[HSE06+D3] montroydite (HgO) (Pnma), +3.38% shear strain between [100] and [001]: strain energy per atom = 0.460 meV atom⁻¹, shear stress σs = 0.265 GPa
[SCAN+rVV10] SrBi2O6 (strontium bismuth oxide) (P-31m, no. 162), +4.5% biaxial strain in (10-10), no Poisson relaxation: strain energy per atom = 31.32 meV atom⁻¹, mean in-plane stress σ∥ (positive = tensile) = 6.676 GPa
[PET-OMat-S (machine-learned potential)] L21 FeCo2Ga, (001) biaxial strain, ε = +2.4%: strain energy per atom = 8.941 meV atom⁻¹, mean in-plane stress σ∥ (positive = tensile) = 5.164 GPa
[hybrid DFT (HSE06)] Mn3Co4Ge (manganese cobalt germanide) (I4/mmm, no. 139), (100) biaxial strain, ε = +1.6% (remark: doubtful): strain energy per atom = 3.762 meV atom⁻¹, mean in-plane stress σ∥ (positive = tensile) = 2.415 GPa
[MACE-MPA-0+D3(BJ) (machine-learned potential)] β-beryllium oxide, uniaxial [100] strain of +4.5%: strain energy per atom = 12.26 meV atom⁻¹, uniaxial stress (+ tensile, − compressive) = 12.23 GPa
[DFT (r2SCAN)] AuInS2 (R-3m), -1% uniaxial strain along [0001]: strain energy per atom = 1.463 meV atom⁻¹, uniaxial stress (+ tensile, − compressive) = -1.986 GPa
[PET-OMAD-S (machine-learned potential)] orthorhombic WSnO4, (100) biaxial strain, ε = +1.5%: strain energy per atom = 3.049 meV atom⁻¹, mean in-plane stress σ∥ (positive = tensile) = 2.381 GPa
[DFT (r2SCAN)] Rb2SeCl4IBr (I4mm), -1.2% biaxial strain in the (110) plane: strain energy per atom = 0.731 meV atom⁻¹, mean in-plane stress σ∥ (positive = tensile) = -0.315 GPa